Formula & Symmetry & System & Theory & Remark & Surface formation energy [J/m^2] \\
\hline
B11 AgTi & - & (101) surface, 8.1 Å thick film & DFT-PBEsol & - & 1.9 \\
HgSnS & P3m1 & (11-20) surface, 9.9 Å film & HSE12 & doubtful: it includes the strain energy of another functional's geometry & 0.0 \\
CdHg4Se4Te & I-4m2 & (100) surface, 4.4 Å film & PET-OMat-S (machine-learned potential) & - & 0.1 \\
CoLaP$_2$Pd & #129 & (110) surface, 4.1 Å thick film & r2SCAN+rVV10 & - & 1.4 \\